Simulation summary

CdAuRbS2 (001) (Pcca, no. 54), t_film = 3.5 Å
functional: DFT (PBEsol)
ionization energy: 4.9 eV

boron monoselenide (Fmm2, no. 42), 2D sheet, 2-layer
functional: DFT-LDA
remark: doubtful: the result may owe much to the strain of another method's geometry
ionization energy: 5.6 eV

Co2BaF6 (11-20) (P-31m, no. 162), t_film = 10.6 Å
functional: HSE06 hybrid DFT
ionization energy: 6.9 eV

In2HfSe3 (P21/m), sheet, 2 layers
functional: DFT-LDA
ionization energy: 4.2 eV

rutile magnesium fluoride (110), t_film = 13.1 Å
functional: r2SCAN+D4
ionization energy: 9.4 eV

Ge5Te6 (110) (C2/m, no. 12), t_film = 11.6 Å
functional: mTASK
ionization energy: 4.6 eV

InGa2Te2Se (Cm), sheet, 1 layer
functional: optB88-vdW
ionization energy: 5.1 eV

As2S2Se, 2D sheet
functional: HISS
ionization energy: 6.6 eV

MgZn2N2 (P-3m1), (11-20) surface, 6.6 Å film
functional: r2SCAN+D3(BJ)
ionization energy: 4.6 eV

Sr3AsSb (100) (Pmmn, no. 59), t_film = 7.1 Å
functional: mBEEF
ionization energy: 4.0 eV

TiTl2LiCl6 (10-10) (P-3m1, no. 164), t_film = 17.8 Å
functional: r2SCAN meta-GGA
ionization energy: 4.7 eV

Ga4InPAs4 (11-20) (R3m, no. 160), t_film = 8.1 Å
functional: DFT (PBEsol)
ionization energy: 5.0 eV

AuO (110) (P2_1/c, no. 14), t_film = 10.9 Å
functional: HISS
ionization energy: 7.2 eV

Hf2TiO6 (P42/mnm), (001) surface, 14.0 Å film
functional: DFT (PBEsol)
ionization energy: 4.8 eV

Tl2HgBr4 (C2/m), (001) surface, 14.8 Å film
functional: HSE06 hybrid DFT
ionization energy: 6.4 eV

TlY2CsSe4 (11-20) (P-6m2, no. 187), t_film = 10.3 Å
functional: HSEsol
ionization energy: 4.6 eV

CsCNSe (010) (Pnma, no. 62), t_film = 9.5 Å
functional: EV93
ionization energy: 4.7 eV

PtSn2VS8 (Cm, no. 8), 2D sheet, 2-layer
functional: DFT-LDA
remark: doubtful
ionization energy: 6.0 eV

Zn3Cd2S5 (010) (Cm, no. 8), t_film = 5.8 Å
functional: r2SCAN+D3(BJ)
ionization energy: 6.1 eV

GaB2P2Sb (P3m1), (11-20) surface, 7.2 Å film
functional: HSEsol
ionization energy: 5.3 eV

In4AlN2As3 (R3m), (11-20) surface, 3.9 Å film
functional: r2SCAN meta-GGA
ionization energy: 5.3 eV

Ba2Hf3O8 (C2/m), (110) surface, 17.1 Å film
functional: HSE06 hybrid DFT
ionization energy: 5.8 eV

Mo3S2Se4 (Cm, no. 8), 2D sheet, 2-layer
functional: HISS
remark: doubtful
ionization energy: 5.3 eV

Ga4TeSeS2, sheet
functional: HSE06 hybrid DFT
remark: doubtful
ionization energy: 6.0 eV

cesium hexachlororuthenate(IV) (Fm-3m, no. 225), (110) slab, t_film = 10.7 Å
functional: r2SCAN meta-GGA
ionization energy: 5.9 eV

YHOSe (P21/m), (010) surface, 9.9 Å film
functional: DFT (PBEsol)
ionization energy: 4.9 eV

Hg2SeTe (100) (Pmn2_1, no. 31), t_film = 13.4 Å
functional: TASK
ionization energy: 5.2 eV

GaInO2 (11-20) (R-3m, no. 166), t_film = 9.0 Å
functional: r2SCAN meta-GGA
ionization energy: 4.3 eV

MoRb2O2S2 (001) (C2/c, no. 15), t_film = 12.7 Å
functional: DFT-LDA
ionization energy: 5.9 eV

InMgLiO3 (010) (Imm2, no. 44), t_film = 4.3 Å
functional: HSEsol
ionization energy: 6.3 eV

BaSF (100) (C2/m, no. 12), t_film = 11.7 Å
functional: DFT-LDA
ionization energy: 3.5 eV

potassium hexafluoroarsenate (001) (C2/m, no. 12), t_film = 12.6 Å
functional: HSE06 hybrid DFT
ionization energy: 11.3 eV